perovskite-type BRh3Sm by SevenNet-l3i5 (machine-learned potential) → longitudinal wave speed c_L in a polycrystal 4.847 km s⁻¹, polycrystalline shear wave velocity 2.177 km s⁻¹, Θ_D (elastic) 294.6 K
PbTh (Pm-3m) by DFT-PBEsol → electronic DOS in a window of about ±0.2 eV centered on the Fermi energy 1.671 states/eV per atom, relative energy E_rel (reference: P4/mmm structure) 102.6 meV atom⁻¹
La3Co2N6 (I4/mmm) by PET-OMat-S (machine-learned potential) → elastic stiffness coefficient c44 19.39 GPa, Poisson's ratio (Hill) 0.364, longitudinal wave speed c_L in a polycrystal 5.334 km s⁻¹, polycrystalline shear wave velocity 2.470 km s⁻¹, Θ_D (elastic) 349.1 K
WReSeS3, sheet, +1% uniaxial strain along a shortest lattice vector by DFT-r2SCAN → electronic DOS in a window of about ±0.2 eV centered on the Fermi energy 0.525 states/eV per atom, strain energy 0.693 meV atom⁻¹, uniaxial stress (tension positive) 0.553 N/m